RPBE//rev-vdW-DF2 predicts that the elementary step N2O* ⟶ N2* + O* on a Ru(0001) surface precovered with 4-isopropyltoluene at 0.6 nm⁻² (1.59 nm² cell, cymene: p-cymene) (remark: the clean surface's value is doubtful; the clean surface's cell may differ in width) has an ETS(covered) − ETS(clean), both relative to the gas phase of -0.02 eV.